First-principles data

monoclinic ordered W0.5Mo0.5Si2 (C2/m), (100) slab, 15.7 Å film | DFT (PBEsol) | surface energy 2.72 J/m2